Simulation summary

Calculations on N2WZn (No. 194) (for T = 300 K) with r2SCAN yield a median mean free path of heat carriers of 20 nm, a median group velocity of heat-carrying phonons of 2.8 km s⁻¹ and a κ-weighted median phonon relaxation time of 6.2 ps.

Calculations on holes in KLa2NbO6 (C2/m) with r2SCAN + SOC (remark: The holes are so heavy that they may hop rather than move in bands, which the calculation assumes) yield a peak τ-scaled power factor σS²/τ at 300 K of 12 ×10¹⁰ W/(m K² s), a peak τ-scaled power factor σS²/τ at 600 K of 13 ×10¹⁰ W/(m K² s) and a peak τ-scaled power factor σS²/τ at 900 K of 12 ×10¹⁰ W/(m K² s).

With r2SCAN+rVV10, we obtain for BaFe2Se3 (No. 6) a highest lattice vibrational frequency of 302 cm-1, a maximum ω_LO(Γ) of 302 cm-1, a mean vibrational frequency of 144 cm-1, a θ_D (from mean phonon frequency) of 277 K, a largest frequency gap in the phonon band structure of 12 cm-1 and a ZPE of 26.8 meV/atom. When BaFe2Se3 (Pnma) is measured, the Debye temperature is 435 K (powder, from Debye-model fit to temperature dependence of 57Fe centre shift, Mössbauer centre shift).

With r2SCAN, we obtain for N2SrTi (No. 129) (for T = 600 K) a third-order anharmonic force in classically sampled thermal configurations as a percent of the harmonic force of 19, a Γ_4ph as a percentage of Γ_total for heat-carrying phonons of 12 and a coherence contribution to lattice thermal conductivity in percent of 7.

With HSE06, we obtain for epidote (Al2Ca2FeHO13Si3) a clamped-ion dielectric permittivity ε(∞) of 3.06, an optical refractive index of 1.75, a birefringence magnitude of 0.032, a reflectivity below the band gap of 0.074 and a clamped-ion polarisability of 22.4 Å³ per formula unit. Experimentally, it has a refractive index of 1.755 (epidote, single crystal, at 589 nm, middle principal value, natural, about 0.93 Fe3+ per formula) and a size of the birefringence of 0.045 (epidote).

Calculations on LaBiV2O8 (I-4m2) with r2SCAN yield a 11 component of the elastic stiffness tensor in Voigt notation of 195 GPa, a 12 component of the elastic stiffness tensor in Voigt notation of 45.5 GPa, a 13 component of the elastic stiffness tensor in Voigt notation of 84.6 GPa, a 33 component of the elastic stiffness tensor in Voigt notation of 289 GPa, a 44 component of the elastic stiffness tensor in Voigt notation of 33.6 GPa and a 66 component of the elastic stiffness tensor in Voigt notation of 7.7 GPa.

Calculations on IrMgO6Sr2 (No. 87) with r2SCAN yield an average frequency weighted by the Sr partial VDOS of 124 cm-1, an average frequency weighted by the Mg partial VDOS of 339 cm-1, an average frequency weighted by the Ir partial VDOS of 209 cm-1 and an average frequency weighted by the O partial VDOS of 415 cm-1.

With HSE06 + SOC, we obtain for conduction electrons in CsS4Sb2 (No. 2) a S at carrier concentration 1e+18 cm⁻³ and T = 900 K of -615 μV K⁻¹, a S at carrier concentration 1e+19 cm⁻³ and T = 900 K of -417 μV K⁻¹, a S at carrier concentration 1e+20 cm⁻³ and T = 900 K of -224 μV K⁻¹ and a S at carrier concentration 1e+21 cm⁻³ and T = 900 K of -68 μV K⁻¹.

Calculations on the S 2p3/2 core level of Mo2SeS3 (P3m1) with HSE06 yield a binding energy relative to the valence band maximum of 161.42 eV.

With r2SCAN, we obtain for Ba3O9ReY2 (No. 164) (remark: has imaginary modes; may be too low, without LO-TO splitting) a highest lattice vibrational frequency of 809 cm-1.

With r2SCAN, we obtain for Bi2FeHf2Ni (No. 122) (for T = 300 K) a 50% quantile of the κ_L-weighted phonon frequency distribution for a 100 nm grain size of 84 cm-1 and a 90% quantile of the κ_L-weighted phonon frequency distribution for a 100 nm grain size of 132 cm-1.

Calculations on MnSe4Zn3 (No. 121) (for T = 300 K) with r2SCAN yield a phonon thermal conductivity of 13 W/(m K), a lattice thermal conductivity without isotope scattering of 13 W/(m K), a lattice thermal conductivity κ_L for 100 nm grains of 5.7 W/(m K), a lattice thermal diffusivity of 7.7 mm²/s, an isochoric heat capacity per unit volume of 1.68 MJ/(m³ K) and a specific-heat-weighted anharmonic phonon linewidth in percent of frequency of 1.1.